DFT results

## zinc chloride (space group R-3m, #166)
r2SCAN results
remark: doubtful
hole mass (harmonic mean over directions): 1.739 m_e